Computed values

Within PBE0-D3(BJ), gaseous [CdEt2]2 is found to have a d(Cd-C), centre to ligand of 2.136 angstrom, an IAO charge on the central Cd of 1.07 e, a QTAIM atomic charge q(Cd) at the central atom of 0.70 e and a M···M distance (M = central atom) of 3.227 angstrom. Within ωB97X-D3(BJ), gaseous CdMe2⁺ (doublet, cation of: dimethylcadmium) is found to have a center-to-ligand Cd-C separation of 2.233 angstrom and an angle C-Cd-C of 180 degrees.